First-principles data

clean Ni(111) single-crystal surface, ordered monolayer of the phosphonic acid C2H7O3P (R-PO(OH)2 → RPO3H* + ½ H2, R = ethyl); optB88-vdW on rev-vdW-DF2 geometries (remark: this kind of calculation missed its lab check); grafting density giving the lowest per-molecule energy (of 3.21, 3.85 and 4.81): 4.81 molecules/nm²